Simulation summary

1. TaPd9Sb2 (space group P4/mmm), Zn_Pd (site 1 of 4), 11.1% Zn doping: r2SCAN+SOC density of states N(E) averaged over approximately EF ± 0.4 eV 0.732 states/eV per atom
2. BaMoO3 (space group R-3m): DFT (r2SCAN) density of states N(E) averaged over approximately EF ± 0.4 eV 0.382 states/eV per atom, DOS spin polarization near EF 30.10 %, highest spin magnetic moment among all atomic sites 1.025 μ_B
3. Mg2IrCu3 (space group R-3m), neutral Ir_Mg, 24-atom supercell: DFT (r2SCAN) density of states N(E) averaged over approximately EF ± 0.4 eV 0.455 states/eV per atom
4. VSe2 (space group P6_3/mmc), neutral Va_Se (site 2 of 2), 36-atom supercell: HSE06+D3(BJ) density of states N(E) averaged over approximately EF ± 0.4 eV 0.124 states/eV per atom, DOS spin polarization near EF 65.89 %, cell spin magnetic moment 14.24 μ_B, highest spin magnetic moment among all atomic sites 1.860 μ_B
5. YMnSi (space group Pnma), neutral Si-on-Mn antisite, 24-atom cell: r2SCAN+rVV10 density of states N(E) averaged over approximately EF ± 0.4 eV 0.563 states/eV per atom, DOS spin polarization near EF -6.01 %, cell spin magnetic moment 3.243 μ_B, highest spin magnetic moment among all atomic sites 3.758 μ_B
6. V2W7 (space group P-3m1): mBEEF density of states N(E) averaged over approximately EF ± 0.4 eV 0.435 states/eV per atom
7. SrAl12 (space group C2/m), Ga_Al (site 3 of 3), 1 in every 24 substituted: hybrid DFT (HSE06) density of states N(E) averaged over approximately EF ± 0.4 eV 0.362 states/eV per atom
8. GaAl3N2Sb2 (space group Cmm2): DFT (PBEsol) density of states N(E) averaged over approximately EF ± 0.4 eV 0.233 states/eV per atom
9. Pd3Ge (space group I4/mcm), Li_Pd (13-fold site), 1 in every 24 substituted: r2SCAN+D3(BJ)-ATM density of states N(E) averaged over approximately EF ± 0.4 eV 0.286 states/eV per atom
10. Ca2CuO3 (space group Immm): optB88-vdW density of states N(E) averaged over approximately EF ± 0.4 eV 0.128 states/eV per atom
11. Nb12Ta3Mo (space group Amm2): SG4 density of states N(E) averaged over approximately EF ± 0.4 eV 1.307 states/eV per atom, excess enthalpy over a mechanical mixture of I4/mmm Nb3Mo and I4/mmm Nb3Ta -1.179 meV atom⁻¹
12. Ca4SnP (space group P4/mmm), neutral v_Sn, 24-atom supercell: hybrid DFT (HSE06) density of states N(E) averaged over approximately EF ± 0.4 eV 0.430 states/eV per atom
13. ZrMoSi (space group Pnma), Au substituting for Mo, 25% Au: rSCAN density of states N(E) averaged over approximately EF ± 0.4 eV 0.508 states/eV per atom
14. MoRu2Ni2 (space group I4mm), W_Mo, 1 in every 5 substituted: DFT (PBEsol) density of states N(E) averaged over approximately EF ± 0.4 eV 1.228 states/eV per atom
15. linzhiite (FeSi2), Pt_Si, 25% Pt doping: WC density of states N(E) averaged over approximately EF ± 0.4 eV 0.797 states/eV per atom
16. AgHgF6 (space group P-1), neutral v_F (site 3 of 3), 32-atom supercell: DFT (PBEsol) density of states N(E) averaged over approximately EF ± 0.4 eV 0.224 states/eV per atom